Simulation summary

Compound; Symmetry; Case; Method; Remark; Result
rutile TiO2 with 2 B for Ti and 1 O vacancy in 8 formula units; -; lowest arrangement found, stress-free, space group P1, the ideal rutile cell's axes a ≤ b; r2SCAN+rVV10; "not checked against measurements; the rutile cell is probably only metastable; the cell is polar, so this may be a frozen ferroelectric's response; undoped rutile TiO2 comes out much too soft; includes local shifts around the defects"; P_ion (formal charges) 45.0 μC cm⁻²
amorphous SiO2 after drying, with exposed, strained Si and a free OH coverage of 1.4 per nm²; -; RuO4 adsorbed, 1.45 nm² cell; rev-vdW-DF2//r2SCAN+rVV10; "not checked against measurements; one patch of a glass that a learned potential made; the slab has a lower form"; molecular adsorption energy (negative if bound) -0.64 eV
self-supporting (011)-cut sheet of orthorhombic HfO2 (polar space group Pmn2_1, No. 31) made up of 4 layers of cations; -; indexed on a 3.4 × 5.1 × 3.8 Å cell, bare, faces named by its polarization as cut; r2SCAN+rVV10; "not checked against measurements; the film left that phase as it relaxed, and what it became depends on the search"; "mean bond length of oxygen with 2 cation neighbours on the positively polarised face 1.98 Å; mean QTAIM charge of O with 2 nearest-neighbour cations at the polarisation's positive face -1.22 e; mean bond length of oxygen with 3 cation neighbours on the positively polarised face 2.13 Å; mean QTAIM charge of O with 3 nearest-neighbour cations at the polarisation's positive face -1.33 e; mean bond length of oxygen with 4 cation neighbours on the positively polarised face 2.19 Å; mean QTAIM charge of O with 4 nearest-neighbour cations at the polarisation's positive face -1.36 e"
bare Cu(111) slab; -; "O atom (in OH; bonded to H, and to 2 Cu of the surface) of reacted H2O2 (split into 2 × OH (on Cu)), coverage 1.14 per nm²"; RPBE ΔSCF on r2SCAN+rVV10 geometries; "not checked against measurements; other products may be lower"; O 1s CLS (ref. O bonded to H and O in gaseous H2O2, work function of the adsorbate-free surface added) -5.68 eV
InGaZnO4 with an amorphous structure; -; "O atom (bonded to 2 In and 1 Ga; to 3 In and 1 Ga without the defect; 3.10 Å from the defect) at an O vacancy holding one H (charge -1; as H on metal; the missing O was bonded to 3 In and 1 Zn; nearest metals In at 2.1 Å, Zn at 2.3 Å, In at 2.5 Å, In at 2.8 Å and Ga at 3.0 Å)"; r2SCAN meta-GGA; "such values missed their lab check; a learned potential made the glass; it may ionize in a larger cell; metals trap two of the electrons, and in HSE06 such forms are almost never as stable as charge +1; includes a lasting rearrangement of the glass"; "C_Q(¹⁷O) 3.81 MHz; EFG tensor asymmetry 0.66"
Ru; P6_3/mmc; Pd on Ru's site at the coherent twin boundary on (10-12); r2SCAN meta-GGA; not checked against measurements; "E_seg at the tighter in-plane site of the fault, negative for binding 0.080 eV; ΔE_seg (most favorable site near the fault, negative = segregation favored) -0.287 eV"
cleavage of adsorbed cyclo[CH(SiI)CHCHCHCH] into adsorbed cyclopentadienyl and adsorbed SiI on the Si-terminated NbSi2(10-12) surface; -; -; harmonic transition-state theory on optB88-vdW//rev-vdW-DF2; "the same calculation in rev-vdW-DF2 missed its lab check on barriers; the barrier may be too low, as DFT didn't follow the whole path"; "log₁₀ of the forward rate constant kf (s⁻¹) at 200 °C 8.9; log₁₀ of the forward rate constant kf (s⁻¹) at 300 °C 9.8; log₁₀ of the forward rate constant kf (s⁻¹) at 400 °C 10.5"
Mo(PhEt)2 adsorbed on Mo(110); -; PhEt: ethylbenzene; detailed balance with unit sticking on r2SCAN+rVV10//rev-vdW-DF2; the same calculation in rev-vdW-DF2 missed its lab check on binding energies; "log10 k_des (s⁻¹) at 200 °C -8.9; log10 k_des (s⁻¹) at 300 °C -4.1; log10 k_des (s⁻¹) at 400 °C -0.8"
diamond cubic Si; Fd-3m; Tc on Si's site, charge +1, spin 1, about Td symmetry, nucleus: Si with 4 Si at 2.35 to 2.37 Å, 3.89 Å from the atom with the most spin, mean of 12 alike; DD-PBE0 on HSE06 geometries; "not fully relaxed; the isotropic part lacks core polarization"; "isotropic part of the ²⁹Si hyperfine tensor -10.3 MHz; silicon-29 dipolar hyperfine coupling constant (A∥ − A_iso)/2 -1.59 MHz"
(0001) surface of fluorinated α-Al2O3, 15.3 F atoms/nm²; -; ligand transfer F* + Ga(CH3)3 → CH3* + GaF(CH3)2, which hands CH3 to a top Al atom (originally bonded to 3 O and 3 F), 1.37 nm² cell; r2SCAN+rVV10; "this method missed its lab check on barriers; other bonds change too"; "reverse activation barrier relative to the adsorbed products 0.38 eV; overall barrier height with desorption, max(Ej − Ei) for state j after state i 2.01 eV"
an O vacancy with added H near the interface of amorphous Al2O3 on amorphous InGaZnO4; -; 2.0 Å into the amorphous Al2O3 from interface 2; HSE06 hybrid DFT; "one site in one model; the passivant doesn't stay bonded at the defect"; "net spin moment, q = +2 1 μB; shortest bond length of the H atom, to O, charge state +2 0.996 Å; IAO atomic charge of H for the defect in charge state +2 0.30 e; highest Hirshfeld atomic spin density, on Al, q = +2 0.39 μB"
gaseous Sb(SH)2; -; name: bis(sulfanyl)antimony; ωB97M-V without VV10//ωB97X-D3(BJ); -; dipole moment 2.16 D